DFT results

We ran DFT (r2SCAN) on the (10-10) face of V₂W (space group P6₃/mmc, hexagonal) (4.2 Å thin film) and found that its mean density of states in a window of roughly ±0.2 eV centred on E_F is 1.611 states/eV per atom.
We ran DFT-PBEsol on the (10-10) face of Ti₆N₂O (space group P-31m, trigonal) (8.9 Å thin film) and found that its mean density of states in a window of roughly ±0.2 eV centred on E_F is 0.804 states/eV per atom.
We ran DFT (r2SCAN) on the (11-20) face of VMoC (space group P3m1, trigonal) (5.9 Å thin film) and found that its mean density of states in a window of roughly ±0.2 eV centred on E_F is 0.846 states/eV per atom.
We ran DFT (r2SCAN) on the (110) face of Ta₈Ru (space group I4/mmm, tetragonal) (13.8 Å thin film) and found that its mean density of states in a window of roughly ±0.2 eV centred on E_F is 0.943 states/eV per atom.
When the (100) face of Mg₅Zn₄ (space group I4/mmm, tetragonal) (17.5 Å thin film) is calculated with DFT (LDA), the mean density of states in a window of roughly ±0.2 eV centred on E_F is 0.384 states/eV per atom.
When the (110) face of Ca₂AuGa (space group P4/mmm, tetragonal) (5.0 Å thin film) is calculated with DFT-PBEsol (remark: doubtful), the mean density of states in a window of roughly ±0.2 eV centred on E_F is 0.426 states/eV per atom.
When TiNi₃Zn₂ (space group P4/mmm, tetragonal) is calculated with DFT-PBEsol, the mean density of states in a window of roughly ±0.2 eV centred on E_F is 0.661 states/eV per atom, the G_VRH is 50.81 GPa, the Hill-averaged Young's modulus is 138.5 GPa, the second-order elastic constant C11 is 195.3 GPa, the second-order elastic constant C12 is 142.9 GPa and the second-order elastic constant C13 is 162.1 GPa.
We ran WC on the (311) surface of α′-Ag3In (space group Pm-3m) (6.2 Å film) (remark: doubtful) and found that its mean density of states in a window of roughly ±0.2 eV centred on E_F is 0.383 states/eV per atom.